V_O in TiN(001)/a-Al2O3/TiN(001) with 5.2 additional O/nm², distance to the outermost electrode plane 3.9 Å, interface 1, in am-Al2O3, coordination 3 Al, sheet density 8.6×10¹³ cm⁻² by DFT-HSE06 (remark: one site in one model; only its sign was checked against measurements) => shift of the electron barrier (positive if the effective work function rises) -0.58 eV
Ru on Si's site in a stack of amorphous SiO2 between Ru(0001) electrodes with 1.1 more O per nm², 2.1 Å from the outer electrode plane, interface 1, nearest neighbours 4 O, 10.5×10¹³ per cm² by DFT-HSE06 (remark: one site in one model; includes another atom's leaving its site; a lower electronic state wasn't used; includes a false magnetism of the electrode; only its sign was checked against measurements) => shift of the electron barrier (positive if the effective work function rises) 0.79 eV